GGA-PBEsol run on RbMgAs (space group P4/nmm) finished: Debye characteristic temperature from elastic data = 237.7 K
PBEsol+D3 run on CsRb2BiF6 (space group R3) finished: Debye characteristic temperature from elastic data = 158.7 K
GGA-PBEsol run on MgAg2TiSe4 (space group I-4) finished: Debye characteristic temperature from elastic data = 161.4 K
PET-OMat-S (machine-learned potential) run on Cu2CdSnS2Se2 (space group C2) finished: Debye characteristic temperature from elastic data = 238.8 K
GGA-PBEsol run on TaB2 (space group Pmmn) finished: Debye characteristic temperature from elastic data = 576.4 K; vs measured: TaB2 (P6/mmm): Debye temperature = 545 K
PET-MAD-S 1.6 (machine-learned potential) run on SrS3 (space group Pc) finished: Debye characteristic temperature from elastic data = 234.4 K
GGA-PBEsol run on CrSn2 (space group I4/mmm) finished: Debye characteristic temperature from elastic data = 343.1 K
HSE run on TiMo2Al9 (space group Fmmm) finished: Debye characteristic temperature from elastic data = 646.6 K